Formula	Space group	System	Method	net magnetic moment μ [μ_B/atom]	experimental value
hexagonal NiPd	P-6m2	-	r2SCAN	0.59	-
orthorhombic LiMg14Ti	Amm2	-	PBE	0.04	-
tetragonal Ni15Al4Ge	P4/mmm	shear strain of +1.5% between the [110] and [001] directions	PBEsol	0.00	-
H2FeO2	-	atomically thin sheet, +0.5% in-plane biaxial strain	r2SCAN+rVV10	0.80	-
orthorhombic Ce2SnS5	Pbam	-	PBE	0.19	-
tetragonal PbMn2GeO6	P4mm	-	LAK	0.60	-
orthorhombic NbVO4	Cmmm	-	PBE	0.32	-
Sn2HfRuO6	P4/mmm	-	PBEsol	0.10	-
tetragonal BaMnSb2	I4/mmm	ε_[110] = +1.5%, uniaxial	PBE	0.00	-
hexagonal FeRhGe	P-62m	shear strain of +4.5% between the [11-20] and [1-100] directions	PBEsol	0.95	-
rhombohedral Li2NiMn3O8	R3m	-	PBEsol	0.50	LiNi0.5Mn1.5O4 (alloy, spinel): saturation moment per atom 0.469 μB (4.2 K)
NaLa2FeO6	R-3	-	LDA	0.30	-